Computed values

SiC (silicon carbide) (space group P63mc, no. 186), Si substituting for C at the (0001) stacking fault, (4,1) in Zhdanov notation,, polytype: 4H, Zhdanov order: towards the Si face, charge: 0, reference: same defect at the cubic site in bulk
functional: r²SCAN (VASP)
remark: not checked against measurements
segregation energy E_seg (negative if favorable) in locally cubic stacking, 0.3 Å from the fault center on the anion-face side: 0.022 eV
site energy at 2.2 Å from the fault center toward the cation face (cubic stacking): -0.005 eV
segregation energy E_seg (negative if favorable) in locally cubic stacking, 2.8 Å from the fault center on the anion-face side: 0.010 eV
site energy at 4.7 Å from the fault center toward the cation face (hexagonal stacking): 0.007 eV
site energy at 10.4 Å from the fault center toward the anion face (hexagonal stacking): 0.030 eV

Si (silicon) (space group Fd-3m, no. 227), interstitial Ni atom at an intrinsic stacking fault (ISF) on (111), q = 0, with respect to the lowest-energy site in the bulk
functional: PBEsol on rescaled r²SCAN geometries (VASP)
remark: not checked against measurements
E_site at d = 1.6 Å from the fault center (next to 2 Si): -0.361 eV

Ge (germanium) (space group P63/mmc, no. 194), Ge-site Zr substitution at the I3 (T2) fault lying in the (0001) plane, charge state 0, relative to its bulk site
functional: PBEsol on rescaled r²SCAN geometries (VASP)
remark: not checked against measurements; a lower structure may be missing
relative energy of the site with local hexagonal stacking at a distance of 1.2 Å from the middle of the fault: 0.612 eV
relative energy of the site with local cubic stacking at a distance of 2.1 Å from the middle of the fault: 0.004 eV
relative energy of the site with local cubic stacking at a distance of 4.5 Å from the middle of the fault: -0.002 eV

GaAs (gallium arsenide) (space group F-43m, no. 216), N_As at the (111) extrinsic stacking fault, charge state 0, relative to its bulk site
functional: PBEsol on rescaled r²SCAN geometries (VASP)
remark: not checked against measurements
site energy at 1.2 Å from the fault center toward the cation face (cubic stacking): 0.018 eV
site energy at 2.0 Å from the fault center toward the anion face (hexagonal stacking): 0.002 eV
segregation energy E_seg (negative if favorable) in locally cubic stacking, 5.3 Å from the fault center on the anion-face side: 0.010 eV